DFT results

| Crystal | Symmetry | Case | Method | Remark | Energy of formation [eV per atom] | lab value |
|---|---|---|---|---|---|---|
| InPd₂AgAu | R3m, no. 160 | - | HSE | doubtful: it includes the strain energy of another functional's geometry | -0.2 | - |
| potassium hexafluoroaluminate | Fm3̄m, no. 225 | input cell with Fm-3m symmetry | SOGGA | - | -3.1 | K3AlF6 (I41/a): formation enthalpy = -795 kcal/mol (298 K) |
| C₅H₄F₂OS₂ | C2/c, no. 15 | - | HSE06+D3(BJ) | - | -0.4 | - |
| MgPbSe₂ | C2/m, no. 12 | - | r²SCAN | - | -1.0 | - |
| Bi₂SmO₄Cl | P4/mmm, no. 123 | - | r²SCAN | doubtful: the cell isn't fully relaxed | -2.1 | - |
| Ag2B2SSe3 | C2 | C2 order with 33% unlike pairs | HSE | - | -0.2 | - |
| Mo₂Ta | Fd3̄m, no. 227 | - | RPA@r²SCAN | - | 0.1 | - |
| AgPt₂ | I4/mmm, no. 139 | - | DFT-LDA | doubtful: it includes the strain energy of another functional's geometry | 0.0 | - |